DFT results

Ba4Sb2SiSe11 (Cmc21) was studied in r²SCAN+rVV10 shifted to the HSE06 gap, where its n$_{a}$(589 nm) equals 3.34, its b-axis refractive index at 589 nm equals 3.75 and its refractive index at 589 nm for light polarized along c equals 3.15. Within r²SCAN shifted to the HSE06 gap, tin tantalum fluoride (SnTaF$_{7}$) (P2$_{1}$/m, no. 11) is found to have a n(589 nm) at 19° from c of 1.73, a real part of the refractive index at 589 nm with the electric field 17° off the a axis of 1.74 and a b-axis refractive index at 589 nm of 1.74. Within r²SCAN shifted to the HSE06 gap, lithium hexachloroiridate(IV) (No. 58) is found to have a n$_{a}$(589 nm) of 1.47, a b-axis refractive index at 589 nm of 1.96 and a refractive index at 589 nm for light polarized along c of 2.07. Within r²SCAN shifted to the HSE06 gap, HoAlO$_{3}$ perovskite is found to have a n$_{a}$(589 nm) of 1.92, a b-axis refractive index at 589 nm of 1.90 and a refractive index at 589 nm for light polarized along c of 1.93.